According to r2SCAN meta-GGA, the (0001) facet of ScCd3 in P63/mmc (t_film = 12.0 Å) has a DOS within ~0.2 eV of EF of 0.511 states/eV per atom.

According to DFT (PBEsol), the (110) facet of BC8 Ge (hydrogen-terminated film, 7.4 Å thick) has an electron affinity χ of 3.9 eV.

According to DFT (PBE), the (100) facet of ordered Sn0.5Si0.5O2 in Pmn21 (t_film = 4.5 Å) has an electron affinity χ of 6.9 eV.

At the PBEsol+D3 level, the (11-20) surface of MgZn3S2Se2 in P3m1 (4.0 Å film) shows an electron affinity χ of 2.9 eV.

According to DFT (PBE), the (100) surface of RbAuO2 in Cmcm (4.7 Å film) has an electron affinity χ of 1.5 eV.

According to WC, the (10-10) surface of wurtzite ZnS in P63mc (6.6 Å film) has an ionization energy of 6.0 eV. Measurements on ZnS (phase not stated) find an ionisation energy of 7.5 eV.

At the HSE06 hybrid DFT level, BiSb in P2/m shows a calculated energy gap of 0.0 eV.

According to MS2, TaPt3 in Pmmn has a DOS within ~0.4 eV of EF of 0.541 states/eV per atom.